Calculated properties

At the hybrid DFT (HSE06) level, monoclinic MgLa$_2$FeO$_6$ (No. 12) (external pressure of 6 GPa) shows a net spin moment of 0.2 Bohr magnetons per atom. At the DFT (PBEsol) level, trigonal ZnTiN$_2$ (No. 156) shows a single-crystal elastic constant C13 of 116.0 GPa, a single-crystal elastic constant C33 of 426.5 GPa, a single-crystal elastic constant C44 of 46.36 GPa, a VRH Poisson's ratio of 0.376, a polycrystalline P-wave velocity of 7.203 km s⁻¹ and a transverse acoustic velocity v$_T$ in polycrystalline form of 3.211 km s⁻¹.